Calculated properties

Crystal	Space group	Case	Method	Remark	Result	measured
Ni3Cu3Sn2	Pmmm, No. 47	-	HSE	-	cell volume per atom 13.3 A^3/atom	-
Cu	-	-	GGA-PBEsol	-	density of states within about 0.2 eV of the Fermi energy 0.296 states/eV per atom; average band velocity magnitude at E_F 10.96 10⁵ m/s; G_H 58.66 GPa; E_Hill 157.3 GPa; elastic tensor component C11 204.2 GPa; elastic tensor component C12 144.4 GPa	shear modulus = 48.3 GPa (293 K, 99.9% purity), Young's modulus = 120 GPa (293 K, soft), C11 = 168.4 GPa (cubic, single crystal, 298 K), C12 = 122.5 GPa (fcc, single crystal, listed beside 0 K calculations)
IrRh3Ni12	Imm2, No. 44	-	GGA-PBEsol	-	net magnetic moment μ 0.78 μB per atom	-
Ba2CrNbO6	Fm-3m, No. 225	-1.6% uniaxial strain along [111]	HSE	not the ground state	calculated bandgap 3.18 eV	-
ZrTaCrC	P-6m2, No. 187	-	WC	doubtful: it includes the strain energy of another functional's geometry	E_f -0.06 eV atom⁻¹	-
Zr2HfWN4	C2/m	-	SevenNet-l3i5 (machine-learned potential)	-	E_f -1.25 eV atom⁻¹	-
OsS2I12	C2/m, No. 12	-	LDA	-	largest local magnetic moment (spin contribution) 0.884 μB	-
Au3PSe4	I-42m	-	vdW-DF	without LO-TO splitting	maximum zone-center phonon frequency (no LO-TO splitting) 285 1/cm	-